Calculated properties

| compound | space group | theory | formation energy [eV per atom] |
|---|---|---|---|
| trigonal intermetallic CdLaPt₂Al₂ | P-3m1 | mBEEF | -0.97 |